{"formula": "H-decorated Σ5 (310)[001] symmetric tilt GB in face-centred cubic Ir", "case": "interstitial, 1.07 solute atoms per nm²", "xc": "r2SCAN", "minimum H-Ir distance [Å]": 1.73, "Bader charge on the hydrogen solute [e]": -0.06, "dilation normal to the GB plane relative to the clean GB [Å]": 0.03}
{"formula": "IrAl", "sg": "Pm-3m", "case": "H at a vacancy trap on the Al sublattice, H next to 2 Ir", "xc": "r2SCAN", "remark": "the real crystal is probably full of vacancies, unlike this ideal one", "minimum H-Ir distance [Å]": 1.75, "distance from H to the nearest ideal Al lattice site (vacant) [Å]": 1.18}